TaVSi2As2 (P4mm, tetragonal) / PBEsol / volume: 14.9 Å³/atom